Simulation summary

| Formula | Space group | Theory | Result |
|---|---|---|---|
| monoclinic Cu₂STe₃Tl₂ | C2, No. 5 | optB88-vdW | electronic density of states near the Fermi level (within about 0.2 eV) 0.169 states/eV per atom |
| Sr2Li2SiGe | P4mm | optPBE-vdW | formation energy -0.41 eV/atom |